{"compound": "model Ru native oxide: disordered RuO2 overlayer on Ru(0001), 3.8 OH per nm²", "system": "trimethylaluminium adsorbed, 1.57 nm² surface unit cell", "method": "r2SCAN+rVV10", "remark": "a lower, reacted state exists; includes a change of the surface's moments; includes a rearrangement of the surface; one patch of a glass that a learned potential made", "shortest distance from the molecule's Al to the surface's O [Å]": 1.78, "shortest distance from the molecule's C to the surface's Ru [Å]": 2.18, "elongation of the molecule's most stretched Al-C bond on adsorption [%]": 11, "net Bader charge of the adsorbed molecule [e]": 0.88}